First-principles data

DFT-r2SCAN predicts that rhenium diffusing by the vacancy mechanism in titanium trialuminide (TiAl3) (I4/mmm) (Re substituting for Al together with an Al vacancy as the initial state, whose lowest-energy solute-vacancy complex places Re on an Ti site) (remark: not checked against measurements; the host rearranges differently round the pair and the lone vacancy) has a vacancy–solute binding energy, positive for attraction of 0.85 eV.
PBE0-D3(BJ)/SMD//B3LYP-D4 with no outer waters gives the reaction [Mn(C6H4O2)(H2O)4] + C6H4O2²⁻ ⇌ [Mn(C6H4O2)2(H2O)]²⁻ + 3 H2O in aqueous solution (ligand, in any protonation state: catecholate) (remark: the same calculation in ωB97M-V/SMD missed its lab check; the method's mean absolute error on like measurements is 10.0 log units) a log10 of the stability constant at 25 °C of 16.8.